{"formula": "BOC(CF3)(CHC(CF3)(O)) adsorbed on Ir(100)", "xc": "RPBE//rev-vdW-DF2", "remark": "the same calculation in rev-vdW-DF2 missed its lab check", "formation energy (against BH3(g), H2O(g), CH4(g), HF(g) and H2(g)) [eV]": 9.11}
{"formula": "CH3C(CH3)NCCH3* on Al/Cu-terminated θ-CuAl2(101)", "xc": "r2SCAN+rVV10//rev-vdW-DF2", "remark": "the same calculation in rev-vdW-DF2 missed its lab check", "formation energy (against CH4(g), NH3(g) and H2(g)) [eV]": 5.16}
{"formula": "atomic oxygen on Ru(10-15) at a preadsorbed ethylbenzene coverage of 1.8 nm⁻²", "case": "1.69 nm² cell, PhEt: ethylbenzene", "xc": "r2SCAN+rVV10//rev-vdW-DF2", "remark": "the same calculation in rev-vdW-DF2 missed its lab check on clean surfaces", "formation energy (against H2O(g) and H2(g)) [eV]": -0.89}
{"formula": "Zr_Si near the o-Hf0.5Zr0.5O2(100)/a-SiO2 interface", "case": "1.1 Å into the amorphous SiO2 from interface 1, at a site bonded to 4 O, Fermi level at the VBM of orthorhombic Hf0.5Zr0.5O2, against hcp Zr and Si", "xc": "hybrid DFT (HSE06)", "remark": "one site in one model; a hybrid's energy for a metal is a doubtful reference; not checked against measurements", "formation energy (charge +2) [eV]": -3.76, "formation energy (charge +1) [eV]": -1.88, "formation energy (charge 0) [eV]": -1.16, "formation energy (charge -1) [eV]": 4.45}
{"formula": "Al(CH3)2 adsorbate on Al/Ni-terminated NiAl(110) with a preadsorbed Me-amd density of 3.0 nm⁻²", "case": "1.64 nm² cell, Me-amd: N,N'-dimethylacetamidinate", "xc": "rev-vdW-DF2", "remark": "this method missed its lab check on clean surfaces", "formation energy (against Al(s), CH4(g) and H2(g)) [eV]": 0.64}
{"formula": "Cl-precovered Mo(110) (8.9 Cl per nm²) with adsorbed CH2CH2OH", "case": "1.12 nm² surface supercell", "xc": "rev-vdW-DF2", "remark": "this method missed its lab check on clean surfaces; the layer rearranges into a higher form than its reference, and a lower one may exist", "formation energy (against CH4(g), H2O(g) and H2(g)) [eV]": 2.61, "change in adsorption energy from the clean surface (positive if weaker) [eV]": 1.72}
{"formula": "Rh(cod)Cp adsorbed on Rh(211) precovered with 7.3 CO per nm²", "case": "1.78 nm² cell, cod: 1,5-cyclooctadiene", "xc": "RPBE//rev-vdW-DF2", "remark": "the same calculation in rev-vdW-DF2 missed its lab check on clean surfaces", "formation energy (against Rh(cod)Cp(g)) [eV]": 2.03, "change in adsorption energy from the clean surface (positive if weaker) [eV]": 1.85}
{"formula": "N vacancy near the SiO2/Al0.25Ga0.75N interface, polar faces of Al0.25Ga0.75N", "case": "0.7 Å into the Al0.25Ga0.75N from interface 2, the N face, (000-1), of Al0.25Ga0.75N against SiO2, at a site bonded to 1 Al + 2 Ga + 1 Si, Fermi level at the VBM of Al0.25Ga0.75N, against N2 molecules", "xc": "DFT (r2SCAN)", "remark": "one site in one model; the defect moves or rebonds away from this site; not checked against measurements", "formation energy (charge +1) [eV]": 0.50, "formation energy (charge 0) [eV]": 3.49, "formation energy (charge -1) [eV]": 6.82}
{"formula": "Zr(CH3O) adsorbed on silicon-terminated ZrSi2(021) (lattice axes c < a < b)", "xc": "r2SCAN+rVV10//rev-vdW-DF2", "remark": "the same calculation in rev-vdW-DF2 missed its lab check", "formation energy (against Zr(s), CH4(g), H2O(g) and H2(g)) [eV]": -1.43}
{"formula": "CH3NHCH adsorbed on Co/Si-terminated CoSi2(110)", "xc": "rev-vdW-DF2", "remark": "this method missed its lab check", "formation energy (against CH4(g), NH3(g) and H2(g)) [eV]": 1.45}
{"formula": "a Si vacancy near the interface of ZrO2/SiO2 on Si(001)", "case": "1.7 Å into the Si from interface 1, the upper (001) face of Si against SiO2, at a site bonded to 4 Si, Fermi level at the VBM of Si, against Si", "xc": "HISS", "remark": "one site in one model; the defect moves or rebonds away from this site; not checked against measurements", "formation energy (charge +2) [eV]": 3.20}
{"formula": "Al(N(CH3)2) adsorbed on Al/Rh-terminated RhAl(110) precovered with 11.9 Al per nm²", "case": "1.01 nm² cell", "xc": "RPBE//rev-vdW-DF2", "remark": "the same calculation in rev-vdW-DF2 missed its lab check on clean surfaces", "formation energy (against Al(s), CH4(g), NH3(g) and H2(g)) [eV]": 1.47, "change in adsorption energy from the clean surface (positive if weaker) [eV]": 0.71}
{"formula": "Zr(N(CH3)2)3Cp adsorbed on Al-terminated D023-ZrAl3(110)", "xc": "optB88-vdW//rev-vdW-DF2", "remark": "the same calculation in rev-vdW-DF2 missed its lab check", "formation energy (against Zr(N(CH3)2)3Cp(g)) [eV]": -1.74, "formation energy (against Zr(s), CH4(g), NH3(g) and H2(g)) [eV]": 7.07}
{"formula": "interstitial O atom in the vicinity of the a-HfO2/a-In3GaZn2O8 interface", "case": "interface 1, 5.1 Å into a-HfO2, charge +2: bonded to 3 Hf + 1 O, charge -2: bonded to 3 Hf, EF at VBM of a-In3GaZn2O8, against gas-phase O2 molecules", "xc": "DFT (r2SCAN)", "remark": "one site in one model; includes a wider rearrangement of the stack; the defect moves or rebonds away from this site; not checked against measurements", "formation energy (charge -2) [eV]": 1.04}
{"formula": "Hf(HCl)(NH2)Cp2Cl adsorbed on Hf/N-terminated HfN(100)", "xc": "optB88-vdW//rev-vdW-DF2", "remark": "the same calculation in rev-vdW-DF2 missed its lab check; an adsorbate's ring lies on the surface, and has nearly left its metal; some starts fell apart, so it may be short-lived", "formation energy (against Hf(s), CH4(g), HCl(g), NH3(g) and H2(g)) [eV]": 4.09}
{"formula": "AlCl4* on Al/Ru-terminated RuAl(110)", "xc": "r2SCAN+rVV10//rev-vdW-DF2", "remark": "the same calculation in rev-vdW-DF2 missed its lab check; some starts fell apart, so it may be short-lived; the slab's lower magnetic state isn't used", "formation energy (against Al(s), HCl(g) and H2(g)) [eV]": -6.60}